Calculated properties

According to HSE06+D3(BJ), monoclinic KSnFI2 in P2_1/m, #11 (biaxially strained by +1.5% in the (001) plane) has a calculated band gap of 3.1 eV. At the WC level, cubic V6WSn in Pm-3, #200 shows a formation energy of -0.1 eV/atom. At the r2SCAN+rVV10 level, monoclinic nickel phosphorus triselenide in C2/m, #12 (remark: not the ground state) shows a shortest distance from Se to its first shell of neighbours of 2.207 Å and a longest distance from Se to its first shell of neighbours of 2.209 Å. At the DFT (LDA) level, tetragonal Ba4PbO5 in I4, #79 (under biaxial strain of +3% in the (001) plane, other dimensions fixed) shows a calculated smallest direct gap of 2.664 eV. At the hybrid DFT (HSE06) level, trigonal HfTi2NbN4 in P3m1, #156 shows a density of states within about 0.2 eV of the Fermi level of 0.337 states/eV per atom. At the hybrid DFT (HSE06) level, SrAgSi3 in I4mm (+1.2% biaxial strain in the (110) plane) shows a calculated band gap of 0.0 eV. According to HSE12s, tetragonal La4Ag2O in I4/mmm, #139 has a volume of 28 Å³/atom. According to HISS, trigonal Sn2Ge3C in P3m1, #156 (biaxially strained by +1.2% in the (10-10) plane) has a density of states within about 0.2 eV of the Fermi level of 0.061 states/eV per atom, an energy relative to the unstrained cell of 3.502 meV/atom and a mean in-plane stress, positive in tension of 2.164 GPa. According to DFT (PBEsol), orthorhombic TaW3B4 in Pmm2, #25 has a phonon-limited resistivity at 300 K of 13 μΩ cm. According to HISS+SOC, monoclinic SrCa4CdS6 in C2/m, #12 has a lowest optical phonon at the zone centre (negative if imaginary) of 60.21 cm⁻¹. According to DFT (r2SCAN), BaCaTe2 in R3m has a volume of 38 Å³/atom. According to DFT (r2SCAN), monoclinic SrCaYAgSe4 in P2/m, #10 (biaxially strained by -0.8% in the (001) plane) has a lattice constant a of 7.150 Å, a lattice constant b of 4.176 Å, a lattice constant c of 7.404 Å, a density of 5.093 g/cm³, a mean distance to the nearest neighbour of 2.908 Å and a shortest distance from Se to its first shell of neighbours of 2.853 Å. According to DFT (r2SCAN), tetragonal MnGaSi in I4/mmm, #139 (biaxially strained by -2% in the (001) plane) has a volume of 13 Å³/atom. According to HSE12, Ga2BAs3 in I-4m2 has a calculated smallest direct gap of 1.615 eV. According to LAK, hexagonal Hf4AlB2Te in P-6m2, #187 (with the lattice vectors of Hf4AlC2Te) has a density of states within about 0.2 eV of the Fermi level of 0.406 states/eV per atom. At the PET-OMAD-S (machine-learned potential) level, tetragonal HfNbCN in P4/mmm, #123 (remark: without LO-TO splitting) shows a highest zone-center phonon frequency of 574 cm-1. At the DFT (PBEsol) level, orthorhombic SrAgZn in Imm2, #44 shows a volume of 24 Å³/atom. According to DFT (PBEsol), MgCdTe2 in P-4m2 has a lowest optical phonon at the zone centre (negative if imaginary) of 42.62 cm⁻¹, a mean lattice thermal conductivity at 300 K of 4.894 W/(m K), a lattice thermal conductivity across the c axis at 300 K of 5.021 W/(m K), a lattice thermal conductivity along the c axis at 300 K of 4.641 W/(m K) and a mean lattice thermal conductivity at 300 K with a single isotope of each element of 4.985 W/(m K). At the hybrid DFT (HSE06) level, cubic TiAgCu4 in F-43m, #216 shows a lowest optical phonon at the zone centre (negative if imaginary) of 83.45 cm⁻¹. At the PET-OMat-S (machine-learned potential) level, hexagonal TiNbGaC in P-6m2, #187 shows a bulk modulus of 151 GPa. According to r2SCAN+SOC, orthorhombic In2Ga2P3Sb in Amm2, #38 has a volume of 25 Å³/atom. According to hybrid DFT (HSE06), orthorhombic Be2HgZnTe4 in Pmm2, #25 has a density of 6.133 g/cm³, a mean distance to the nearest neighbour of 2.539 Å, a lattice constant a of 4.203 Å, a lattice constant b of 8.418 Å, a lattice constant c of 6.079 Å and a mean distance from the Be site to its 4 nearest neighbours of 2.485 Å. At the DFT (r2SCAN) level, tetragonal Ag2CdZrO4 in I-4, #82 shows a hole mass (harmonic mean over directions) of 2.351 m_e. According to AM05, LaHf2Zn in P4/mmm has a formation energy of 0.0 eV/atom.